Simulation summary

Compound & Symmetry & Theory & Electron effective mass m* [m_0] \\
\hline
ordered Sn$_{0.5}$Ge$_{0.5}$O$_2$ & #141 & DFT-PBEsol & 0.17 \\